Simulation summary

| Formula | Method | Remark | Calculated band gap energy by the Tauc method [eV] | n at 633 nm |
|---|---|---|---|---|
| amorphous Al61Zr31Hf8 oxide | r²SCAN with HSE06's shift | a learned potential made the glass | 5.48 | 1.899 |